revPBE gives aluminium (Al) a calculated band gap of 0.00 eV. Measurements on Al (Fm-3m) find a band gap of 0 eV (a metal, no gap).